At the DFT (PBE) level, MoSi2-type Al2Os (+1.6% biaxial strain in the (001) plane) shows an energy relative to the unstrained cell of 8.089 meV/atom and a mean in-plane stress, positive in tension of 5.653 GPa.

At the DFT (PBE) level, rhombohedral Ga5As4Sb (R3m, rhombohedral) (-3% biaxial strain in the (10-10) plane, other dimensions held) shows an energy relative to the unstrained cell of 21.87 meV/atom and a mean in-plane stress, positive in tension of -4.848 GPa.

According to PET-OMat-S (machine-learned potential), monoclinic HfSn2GeN4 (Cm, monoclinic) (+1.2% shear strain between [100] and [010]) has an energy relative to the unstrained cell of 0.279 meV/atom and a shear stress of 0.478 GPa.

At the MACE-MPA-0 (machine-learned potential) level, hexagonal Ba6LiNaN2 (P-6m2, hexagonal) (+2% biaxial strain in the (0001) plane) shows an energy relative to the unstrained cell of 2.356 meV/atom and a mean in-plane stress, positive in tension of 0.421 GPa.

At the PET-OMAD-S (machine-learned potential) level, orthorhombic Sn2CSi5 (Cmm2, orthorhombic) (-1% uniaxial strain along [100]) shows an energy relative to the unstrained cell of 0.872 meV/atom and a uniaxial stress, positive in tension of -1.310 GPa.

According to PET-OMat-S (machine-learned potential), CoAg2Al (P3m1) (-0.75% uniaxial strain along [11-20]) has an energy relative to the unstrained cell of 0.248 meV/atom and a uniaxial stress, positive in tension of -0.745 GPa.

At the MACE-MPA-0 (machine-learned potential) level, orthorhombic Ni2FeMo (Pmmm, orthorhombic) (+3% biaxial strain in the (001) plane) shows an energy relative to the unstrained cell of 24.45 meV/atom and a mean in-plane stress, positive in tension of 10.37 GPa.

At the DFT (PBEsol) level, monoclinic Ge2Bi2Te5 (Cm, monoclinic) (-0.8% biaxial strain in the (001) plane) shows an energy relative to the unstrained cell of 1.236 meV/atom and a mean in-plane stress, positive in tension of -0.805 GPa.